First-principles data

According to r²SCAN, Ir replacing Ti in rutile titania (total spin moment of 2 μB in the +1 charge state and 1 μB in the 0 charge state) (remark: depends on the cell's size; such barriers missed their lab check, and real ones can be far lower) has a classical capture barrier from the configuration-coordinate curves (electron capture at charge +1) of 0.20 eV and a Marcus capture barrier (electron capture at charge +1) of 0.16 eV. According to DD-r²SCAN, the Ca–H complex (Ca(Al)–H(i)) in wurtzite aluminum nitride (total spin moment of 1 μB in the -1 charge state and 0 μB in the -2 charge state) (remark: one charge is never the lowest (negative U); the pair isn't bound at some charges; such barriers missed their lab check, and real ones can be far lower) has a classical capture barrier from the configuration-coordinate curves (electron capture at charge -1) of 0.58 eV, a Marcus capture barrier (electron capture at charge -1) of 0.74 eV and a Marcus capture barrier (hole capture at charge -2) of 0.72 eV. According to HSE06, the Cu interstitial in alpha-aluminium oxide (total spin moment of 0 μB in the +1 charge state and 1 μB in the 0 charge state) (remark: one charge is never the lowest (negative U); the carrier changes its orbital on the way; from an extrapolated curve; such barriers missed their lab check, and real ones can be far lower) has a classical capture barrier from the configuration-coordinate curves (electron capture at charge +1) of 0.30 eV and a Marcus capture barrier (electron capture at charge +1) of 0.30 eV. At the DD-r²SCAN level, the O–H complex (O(C)–H(i)) in 4H-silicon carbide (hexagonal C site, spin moment 0 μB in charge state +3 and 1 μB in charge state +2) (remark: one charge is never the lowest (negative U); the pair isn't bound at some charges; one vibration describes it poorly; such barriers missed their lab check, and real ones can be far lower) shows a classical capture barrier from the configuration-coordinate curves (hole capture at charge +2) of 0.31 eV and a Marcus capture barrier (hole capture at charge +2) of 0.10 eV. According to HSE06, the N–vacancy complex (N(O)–v(O)) in monoclinic hafnium dioxide (at O sites with 3 Hf neighbors (average 2.08 Å) and 3 Hf neighbors (average 2.08 Å), spin moment 1 μB in the +2 charge state and 0 μB in the +1 charge state, with the +1 charge state in a metastable structure) (remark: one charge is never the lowest (negative U); the host also self-traps holes; such barriers missed their lab check, and real ones can be far lower) has a classical capture barrier from the configuration-coordinate curves (hole capture at charge +1) of 0.11 eV and a Marcus capture barrier (hole capture at charge +1) of 0.09 eV. According to DD-r²SCAN, the N–H complex (N(O)–H(i)) in cubic indium sesquioxide (spin state with total moment 1 μB for defect charge +3 and 0 μB for defect charge +2, metastable form of the defect at charge +3) (remark: it has rearranged away from the named sites; one charge is never the lowest (negative U); the pair isn't bound at some charges; one vibration describes it poorly; such barriers missed their lab check, and real ones can be far lower) has a classical capture barrier from the configuration-coordinate curves (electron capture at charge +3) of 0.23 eV and a Marcus capture barrier (electron capture at charge +3) of 0.21 eV. At the DD-r²SCAN level, the Li–H complex (Li(Ga)–H(i)) in β-gallia [C2/m, no. 12] (Ga site, CN = 4 (O), d_avg = 1.84 Å, M = 2 μB (q = +1), 1 μB (q = 0)) (remark: from an extrapolated curve; such barriers missed their lab check, and real ones can be far lower) shows a classical capture barrier from the configuration-coordinate curves (electron capture at charge +1) of 0.80 eV. According to HSE06, Au on Si's site next to interstitial vanadium (V, which isn't a vacancy) in diamond cubic Si [Fd-3m] (net spin 1 μB at charge +1 and 2 μB at charge 0) (remark: may be a broken-symmetry spin state; from an extrapolated curve; such barriers missed their lab check, and real ones can be far lower) has a classical capture barrier from the configuration-coordinate curves (hole capture at charge 0) of 0.12 eV. At the r²SCAN level, Cd replacing Zr in monoclinic zirconium oxide (total spin moment of 0 μB in the 0 charge state and 1 μB in the -1 charge state) (remark: one charge is never the lowest (negative U); one vibration describes it poorly; the host also self-traps holes; from an extrapolated curve; such barriers missed their lab check, and real ones can be far lower) shows a classical capture barrier from the configuration-coordinate curves (hole capture at charge -1) of 0.49 eV and a Marcus capture barrier (hole capture at charge -1) of 0.60 eV. At the HISS level, Os on Ti's site in tetragonal SrTiO3 [I4/mcm] (net spin 1 μB at charge -1 and 0 μB at charge -2) (remark: the carrier changes its orbital on the way; depends on the cell's size; may include a distortion of the host itself; such barriers missed their lab check, and real ones can be far lower) shows a classical capture barrier from the configuration-coordinate curves (electron capture at charge -1) of 0.05 eV and a Marcus capture barrier (electron capture at charge -1) of 0.05 eV. According to DD-r²SCAN, the Zn–vacancy complex (Zn(Ga)–v(Ga)) in wurtzite gallium(III) nitride (spin state with total moment 2 μB for defect charge -2 and 1 μB for defect charge -3, metastable form of the defect at charge -3) (remark: the pair isn't bound at some charges; from an extrapolated curve; such barriers missed their lab check, and real ones can be far lower) has a classical capture barrier from the configuration-coordinate curves (hole capture at charge -3) of 1.89 eV. According to r²SCAN, F replacing O in α-quartz germanium oxide (total spin moment of 0 μB in the +1 charge state and 1 μB in the 0 charge state) (remark: one charge is never the lowest (negative U); one vibration describes it poorly; such barriers missed their lab check, and real ones can be far lower) has a classical capture barrier from the configuration-coordinate curves (hole capture at charge 0) of 0.44 eV. According to r²SCAN, Os on Sn's site in rutile SnO2 [P42/mnm] (net spin 0 μB at charge +2 and 1 μB at charge +1, in a metastable form at charge +1) (remark: such barriers missed their lab check, and real ones can be far lower) has a classical capture barrier from the configuration-coordinate curves (electron capture at charge +2) of 0.12 eV, a Marcus capture barrier (electron capture at charge +2) of 0.12 eV, a classical capture barrier from the configuration-coordinate curves (hole capture at charge +1) of 0.01 eV and a Marcus capture barrier (hole capture at charge +1) of 0.01 eV.